DFT results

* CsNa2Li3Bi2 (P3m1): DFT-PBEsol C44 1.01 GPa, frequency of the highest optical mode at Γ in the computed cell 381.3 cm-1, ΔE_mix vs. P3m1 CsNa5Bi2 and P3m1 CsLi5Bi2 31.00 meV atom⁻¹, Poisson's ratio (Voigt–Reuss–Hill average) 0.353
* cubic KTaO3, Ge_{Ta} center, on 1 of 7 sublattice sites: MS0 (remark: doubtful: it includes the strain energy of another functional's geometry) ΔE_sub 6.93 eV
* Y3RuIn3Ge2 (10-10) surface (P-62m), 12.5 Å thick film: DFT (LDA) DOS within ~0.2 eV of EF 0.589 states/eV per atom
* Ti12NiAl3 (P4/mmm), neutral Al vacancy (site 2 of 2), 32-atom cell: DFT (r2SCAN) DOS within ~0.4 eV of EF 1.221 states/eV per atom
* In2SeS (P63mc), 2D sheet, 2-layer-thick film: r2SCAN+D3(BJ) mean nearest-neighbour (NN) spacing 2.583 Å, distance between the outermost atomic planes 13.45 Å, mean interlayer d-spacing 8.138 Å
* CuSnAsS4 (Imma): hybrid DFT (HSE06) theoretical largest gap near EF 0.701 eV, theoretical gap between the highest occupied and lowest unoccupied levels 0.701 eV
* SrMg2PtSi (I4mm), Ag_{Pt} center, on 1 of 5 sublattice sites: DFT (r2SCAN) unit cell dimension a 4.459 Å, unit-cell edge length c 11.28 Å, ⟨dNN⟩ at the dopant site 2.507 Å, ΔV_atom/V_atom 1.205 %
* TlCl (001) surface (Fm-3m), 12.7 Å thick film: hybrid DFT (HSE06) theoretical Eg 3.92 eV; vs lab value: bulk TlCl (Pm-3m): band gap 3.22 eV (indirect)
* ScZrCoGe2 (C2/m), Ti substituting for Sc, 16.7% Ti: r2SCAN+rVV10 DOS within ~0.4 eV of EF 0.565 states/eV per atom
* Ta5Mo3 (C2/m): PET-MAD-S 1.6 (machine-learned potential) E_f -0.16 eV per atom
* Co2Zn2Ga (100) surface (P4/mbm), 5.9 Å thick film: hybrid DFT (HSE06) (remark: doubtful) work function φ 3.97 eV
* Sc2SbBi (010) surface (Pbcm), 10.8 Å thick film: DFT-PBEsol surface energy γ 0.93 J/m^2